First-principles data

We ran ωB97M-V//ωB97X-D3(BJ) on the Br⁻ + AlBr2(CO)⁺ ion-pair channel of gas-phase AlBr3(CO) under electron impact (remark: not checked against measurements) and found that its thermodynamic threshold (T = 0 K) is 7.90 eV.